Formula & System & Theory & Remark & log10 of the uptake selectivity for Mo(110) over SiO2 (ratio of rates) at 250 °C & log10 of the uptake selectivity for Mo(110) over SiO2 (ratio of rates) at 400 °C & log10 of the uptake selectivity for Mo(110) over SiO2 (ratio of rates) at 550 °C \\
\hline
bare molybdenum(110) versus amorphous SiO2, OH coverage 4.1 nm⁻² & initial uptake of MoCl5 after the inhibitor 1,3-dimethylimidazol-2-ylidene (100 Pa; a layer with a one-molecule gap in each cell wherever it stays), at 10 Pa precursor & transition-state theory on rev-vdW-DF2//r2SCAN+rVV10 (no better than guessing on published processes) & this method missed its lab check on sticking probabilities; first steps on ideal surfaces, not a film's selectivity; one patch of a glass that a learned potential made; the slab has a lower form; this approach missed its lab check on selectivity; uptake on Mo(110) may be too high; uptake on SiO2 may be too low & 2.0 & 2.5 & 2.8 \\